[PET-OMat-S (machine-learned potential)] Ca2Pt3PdZn4 (P-4m2), Li substituting for Zn (site 2 of 3), 1 in 16: substitution energy = 0.07 eV
[WC] Sc2CsF7 (Cmmm, #65), neutral F self-interstitial (F_i), 30-site supercell, all Δμ = 0 relative to the elemental phases (remark: doubtful: it includes the strain energy of another functional's geometry): formation energy E_f = 0.24 eV
[AM05] chalcopyrite BeSiP2: computed widest gap in the density of states around E_F = 1.074 eV, computed energy separation between the highest filled and lowest empty states = 1.074 eV
[HSE06 hybrid DFT] Mg2GaAl2 (P2/m), (100) surface, 13.0 Å film: near-Fermi-level density of states (DOS, window half-width ≈ 0.2 eV) = 0.301 states/eV per atom
[r2SCAN meta-GGA] Zn7V (Fm-3m, #225), neutral Zn on the vanadium site (Zn_V), 32 atoms/cell: mean radial shift ⟨Δr⟩ of the defect's first neighbours (negative if inward) = 0.020 Å, largest displacement of a host atom = 0.020 Å
[DFT (PBEsol)] SnPb4S4Se (010) surface (Imm2, #44), 5.9 Å slab: surface energy = 0.16 J/m^2
[r2SCAN meta-GGA] AlPt2Ba2 (10-10) surface (R-3m, #166), 5.0 Å slab (remark: doubtful: the cells may differ in a second way, such as a distortion that only some of them made, so their differences needn't come from the stated change): near-Fermi-level density of states (DOS, window half-width ≈ 0.2 eV) = 0.554 states/eV per atom
[MACE-MPA-0 (machine-learned potential)] Al2LaCaSi2 (P-3m1, #164), neutral Ca vacancy (VCa), 24-site supercell, all Δμ = 0 relative to the elemental phases: formation energy E_f = 2.51 eV
[MACE-MPA-0 (machine-learned potential)] ordered Mg0.5Cd1.5TaPd9 (I4mm, #107): transverse elastic wave velocity in the polycrystal = 2.262 km/s, elastic Debye temperature θ_D = 298.7 K
[r2SCAN meta-GGA] Pt4V (C2/m, #12), Hf at the vanadium position (Hf_V), substitution level 1/6: near-Fermi-level density of states (DOS, window half-width ≈ 0.4 eV) = 1.088 states/eV per atom
[DFT (PBEsol)] YLaO2Te (I4mm, #107): ΔE_f = -3.02 eV per atom
[r²SCAN+rVV10] Rh, neutral H in an interstitial position (H_i), 27-site supercell, all Δμ = 0 relative to the elemental phases (remark: doubtful: it includes the strain energy of another functional's geometry): formation energy E_f = 0.23 eV
[vdW-DF-cx] MoTi4 (100) surface (P21/m, #11), 8.9 Å slab: electron work function = 3.23 eV
[r2SCAN meta-GGA] HfZr2TiN4 (C2/m), (010) surface, 6.3 Å film: surface energy = 2.86 J/m^2
[r2SCAN meta-GGA] Ca3ZnO4 (Pmn21), N substituting for O (site 3 of 3), 1 in 16: cell length a = 7.665 Å, b = 6.617 Å, lattice parameter c = 4.798 Å, ⟨d⟩ from the doped site to its 5 NNs = 2.353 Å, change in average atomic volume = 0.731 %
[HSE12] InAg4Au (100) surface (Cmmm, #65), 8.2 Å slab (remark: doubtful: it includes the strain energy of another functional's geometry): surface energy = 0.88 J/m^2